When the (110) face of Zr2Ti2VN5 [I4mm] (8.7 Å thick) is calculated with DFT (PBEsol), the theoretical band gap Eg is 0.00 eV. When SrCaHgAs2 [Cmc21] is calculated with r2SCAN meta-GGA, the theoretical band gap Eg is 0.51 eV. When MnRe5Cd2Ge4 [Cmmm] is calculated with HSE06 hybrid DFT (remark: not the ground state), the theoretical band gap Eg is 0.00 eV. When HfTa2AlC4 [P1] is calculated with DFT (PBEsol), the theoretical band gap Eg is 0.00 eV. When the (010) face of RbHS [P21/m] (10.1 Å thick) is calculated with HSE06 hybrid DFT, the theoretical band gap Eg is 3.92 eV. We ran r2SCAN meta-GGA on a thin (11-20)-oriented layer of KZnP (roughly 8 angstroms thick) and found that its theoretical band gap Eg is 1.82 eV. We ran HSE06 hybrid DFT on PdAu2Zn6 [C2/m] and found that its theoretical band gap Eg is 0.00 eV. We ran HSE12 on the (11-20) face of CsAuF6 [R-3m] (16.1 Å thick) and found that its theoretical band gap Eg is 5.20 eV. When the (11-20) face of BaFeTeO6 [P312] (5.1 Å thick) is calculated with DFT (PBEsol), the theoretical band gap Eg is 0.69 eV. We ran HISS on the (11-20) surface of IrCo2NiGa4 [R-3m] (4.1 Å film) and found that its theoretical band gap Eg is 0.00 eV. When YPd2Zn4 [P42/mnm] is calculated with HSE06 hybrid DFT, the theoretical band gap Eg is 0.00 eV. When the (100) face of GaAl2PSb2 [Imm2] (6.3 Å thick) is calculated with GW (G0W0 from r2SCAN), the theoretical band gap Eg is 1.28 eV. When GaAlInN3 [Cc] is calculated with evGW@r2SCAN, the theoretical band gap Eg is 2.76 eV. When a two-dimensional crystal of ZrSeTe [P63mc] (3-layer-thick film) is calculated with r2SCAN+D3(BJ) (remark: doubtful: the gap is so narrow that the bands may be crossed or inverted), the theoretical band gap Eg is 0.05 eV. We ran HSE12s on the (110) face of BaZnIn4 [Cmcm] (9.0 Å thick) and found that its theoretical band gap Eg is 0.00 eV. When the (11-20) face of Cr2AlC [R3m] (5.6 Å thick) is calculated with HISS, the theoretical band gap Eg is 0.00 eV. As measured, bulk Cr2AlC (MAX phase, P63/mmc) has a band gap of 0 eV (a metal, no gap).